Ti2CN (C2/m, No. 12), uniaxially strained by -3% along [100]; DFT-r2SCAN; atomic volume 9.7 Å^3/atom